DFT (r2SCAN) gives antiperovskite PbSr3O ((110)-plane biaxial strain: +2%) a density of 5.666 g/cm³, a mean distance to the nearest neighbour of 2.812 Å, a shortest distance from Pb to its first shell of neighbours of 3.626 Å, a longest distance from Pb to its first shell of neighbours of 3.727 Å and a strain normal to the (110) plane of -0.766 %.
DFT (r2SCAN) gives GaPt2CaGe [I4mm] a density of 10.21 g/cm³, a mean distance to the nearest neighbour of 2.651 Å, a lattice constant a of 4.233 Å, a lattice constant c of 10.40 Å and a mean distance from the Pt site to its 4 nearest neighbours of 2.505 Å.